According to r2SCAN meta-GGA, C4Mo2NbV (Cmmm, orthorhombic) has a ρ_calc of 7.791 g cm⁻³, an average nearest-neighbor distance of 2.146 Å, a unit-cell edge length a of 6.131 Å, a b-axis length of 8.682 Å, a c lattice constant of 3.073 Å and an average Mo-site bond length (6 nearest neighbors) of 2.171 Å.